| crystal | space group | functional | remark | energy of mixing from ScLiHfSe4 and ScAgHfSe4 in the Imma structure [meV/atom] |
|---|---|---|---|---|
| Sc₂LiAgHf₂Se₈ | Imm2, no. 44 | LAK | doubtful: it includes the strain energy of another functional's geometry | 1.960 |